Computed values

CaLaMn₄As₄ (P4/mmm); GGA-PBEsol; polycrystalline transverse sound velocity 2.507 km/s; elastic Debye temperature θ_D 323.0 K
Sr₂FeAsO₆ (I4/m), collinear AFM, moments changing sign from one (001) plane to the next; GGA-PBEsol; volume per atom 11.4 Å³ per atom
FeAu₃F₇ (Cmmm); r²SCAN; theoretical density 7.244 g/cc; average nearest-neighbor distance ⟨d_NN⟩ 1.992 Å; cell parameter a 6.398 Å; b lattice parameter 14.51 Å; cell parameter along the c axis 3.850 Å; mean first-shell distance at the Au site 2.666 Å
CaSnAs2O8 (C2/m); GGA-PBEsol; heat of formation -1.77 eV per atom
MgIn₂SiSn₂ (Ibam); PET-OMat-S (machine-learned potential) (remark: doubtful: it relaxed to a cell whose proportions differ from the given one's by over 8%); minimum optical phonon frequency ω_min at the Γ point (imaginary modes negative) -32.23 cm⁻¹
wurtzite MgTe (P63mc); HSE; average electron effective mass 0.18 m₀
CaPb₂Te₃ (Immm), -1% strain applied along the [010] axis; HSE; calculated smallest valence-to-conduction band gap at the same k-point 1.868 eV
RuGaH₆ (R3̄); GGA-PBEsol; heat of formation 0.34 eV per atom